First-principles data

HSE gives interstitial Na in 4H-SiC (P63mc) (4H polytype, charge +1) (remark: from a small supercell, whose images affect the defect strongly) an interatomic distance r between Na and its 4th–6th closest Si atoms of 2.46 Å and a radial spring constant between sodium and the 4th to 6th closest silicon atoms of 5.2 eV/Å².